DFT results

## Pb2SSe (Pmn21), (100) surface, 8.6 Å film
PET-OMAD-S (machine-learned potential) results
remark: doubtful
γ_surf: 0.33 J/m^2

## ordered InSe0.5S0.5 (Pmn2_1), (100) facet, slab thickness = 8.2 Å
PET-OMat-S (machine-learned potential) results
γ_surf: 0.41 J/m^2

## tetragonal Si2W (I4/mmm), (001) facet, slab thickness = 15.7 Å
PBE results
γ_surf: 2.50 J/m^2

## CdZnSe2 (P3m1), (11-20) surface, 6.1 Å film
r²SCAN+D4 results
remark: doubtful: it includes the strain energy of another functional's geometry
γ_surf: 0.43 J/m^2

## Ni3Pd2 (C2/m), (100) facet, slab thickness = 7.3 Å
EAM (force field) results
γ_surf: 1.84 J/m^2

## rock salt SeSn, (001) facet, slab thickness = 14.9 Å
MS2 results
γ_surf: 0.23 J/m^2

## B2FeNi (Pmn2_1), (010) facet, slab thickness = 15.6 Å
PBEsol results
remark: doubtful: it includes the strain energy of another functional's geometry
γ_surf: 2.85 J/m^2

## In (P6_3/mmc), (10-10) facet, slab thickness = 8.6 Å
PBEsol results
γ_surf: 0.42 J/m^2
experiment: In (I4/mmm): mean surface energy = 0.63 J/m² (generally measured just below the melting point)

## zinc blende AlP, (110) facet, slab thickness = 11.6 Å
PET-MAD-S 1.6 (machine-learned potential) results
γ_surf: 0.98 J/m^2

## cubic CTi2, (001) facet, slab thickness = 4.3 Å
PBEsol results
γ_surf: 2.09 J/m^2

## Pb3SSe2 (Immm), (001) facet, slab thickness = 19.6 Å
PET-OMAD-S (machine-learned potential) results
γ_surf: 0.42 J/m^2

## AgGaO2 (P3m1), (11-20) facet, slab thickness = 8.0 Å
WC results
remark: doubtful: the cells may differ in a second way, such as a distortion that only some of them made, so their differences needn't come from the stated change
γ_surf: 0.03 J/m^2

## TaW (Cmmm), (010) facet, slab thickness = 13.9 Å
PBE results
γ_surf: 2.72 J/m^2

## InAlSb2 (R3m), (11-20) surface, 6.7 Å film
r²SCAN results
remark: doubtful: it includes the strain energy of another functional's geometry
γ_surf: 0.55 J/m^2

## InGaP2 (P3m1), (11-20) surface, 8.1 Å film
PBEsol results
remark: doubtful: it includes the strain energy of another functional's geometry
γ_surf: 0.60 J/m^2

## CrB-type CaSi, (001) facet, slab thickness = 9.7 Å
PET-OMAD-S (machine-learned potential) results
γ_surf: 0.90 J/m^2

## InLi2Pd (F-43m), (110) facet, slab thickness = 4.5 Å
LDA results
γ_surf: 1.03 J/m^2

## PbSnTe2 (P4/mmm), (110) facet, slab thickness = 12.7 Å
LDA results
remark: doubtful: it includes the strain energy of another functional's geometry
γ_surf: 0.26 J/m^2

## O4TaW (Cmmm), (010) facet, slab thickness = 14.2 Å
PBE results
γ_surf: 1.20 J/m^2

## Cl3FeRb (P6_3/mmc), (10-10) facet, slab thickness = 12.2 Å
r²SCAN+rVV10 results
γ_surf: 0.19 J/m^2

## AlAsGaN (P3m1), (11-20) facet, slab thickness = 7.0 Å
r²SCAN results
γ_surf: 0.05 J/m^2

## N2NbZr (P-6m2), (11-20) facet, slab thickness = 9.1 Å
PET-MAD-S 1.6 (machine-learned potential) results
γ_surf: 2.68 J/m^2

## MnP-type PtSi, (100) facet, slab thickness = 8.4 Å
rev-vdW-DF2 results
remark: doubtful: it includes the strain energy of another functional's geometry
γ_surf: 1.78 J/m^2

## N2TaV (Imm2), (100) facet, slab thickness = 5.7 Å
r²SCAN+rVV10 results
remark: doubtful: it includes the strain energy of another functional's geometry
γ_surf: 3.71 J/m^2